Computed values

With PBEsol on r2SCAN geometries, we obtain for the recoil ejection of HfCl4 from the surface of initially bare amorphous HfO2, then modified (added HCl: 7.5 per nm²) (kick along the outward normal to the group HfCl4 as a whole with ligands that it shared with its neighbours, which has 2 Hf-Cl and 2 Cl-Hf bonds to the surface and whose Hf lies 2.09 Å below the highest atom, 1.19 nm² cell at 0 K) (remark: not checked against measurements; a learned potential made the glass) an energy cost of removing a neutral HfCl4 group with both fragment and surface held rigid of 4.49 eV.

Calculations on the recoil ejection of SiBr from the surface of HBr-modified Si(100) (1.7 HBr nm⁻² added to the bare p(2×2) buckled-dimer surface) (whole SiBr group kicked along the outward surface normal, 3 Si–Si bonds to the surface, group's Si atom 2.08 Å below the topmost atom, 1.18 nm² cell, 0 K) with RPBE on r2SCAN geometries (remark: the same calculation in r2SCAN missed its lab check on differences between elements' cohesive energies) yield an energy cost of removing a neutral SiBr group with both fragment and surface held rigid of 5.56 eV.